When one impact of a neutral 5 eV F atom on surface-fluorinated monoclinic HfO2(-111) (F areal density 18.3 nm⁻²) (normal incidence, aimed 0.1 Å from the highest Hf atom, on a line passing 0.54 Å from an F 1.8 Å above the top and 0.10 Å from an Hf at the top, slab at 0 K, at the moment of greatest force on the projectile) is calculated with r²SCAN molecular dynamics (remark: the total energy wasn't well conserved; one trajectory, not a mean), the kinetic energy of the projectile is 1.99 eV. We ran r²SCAN molecular dynamics on one impact of a neutral 50 eV Ar atom on initially bare TiN(100), after adding 8.4 Cl per nm² (θ = 0°, impact point 0.1 Å from the topmost atom, Cl, trajectory 0.10 Å from Cl sitting 2.2 Å above the top and 0.10 Å from top-level Ti, T = 0 K, depth measured downward from the host's top atom, negative above it) (remark: one trajectory, not a mean) and found that its kinetic energy of the projectile at t = 0.8 fs is 50.02 eV, its kinetic energy of the projectile at t = 5 fs is 49.92 eV, its kinetic energy of the projectile at t = 9.2 fs is 48.82 eV, its kinetic energy of the projectile at t = 13.5 fs is 41.74 eV, its kinetic energy of the projectile at t = 18.7 fs is 14.98 eV and its kinetic energy of the projectile at t = 20 fs is 8.27 eV. We ran r²SCAN molecular dynamics on one impact of a neutral 25 eV Cl atom on free monolayer of h-BN (incident along the normal, on a line that passes 0.71 Å from B at the top and 0.73 Å from N at the top, slab at 0 K, depths below the host's highest atom, negative above it) (remark: one trajectory, not a mean) and found that its kinetic energy of the projectile at t = 52.8 fs is 0.83 eV, its kinetic energy of the projectile at t = 93.8 fs is 0.11 eV, its kinetic energy of the projectile at t = 129.8 fs is 1.15 eV, its kinetic energy of the projectile at t = 161 fs is 0.44 eV, its kinetic energy of the projectile at t = 241.3 fs is 0.26 eV and its kinetic energy of the projectile at t = 283.2 fs is 0.18 eV.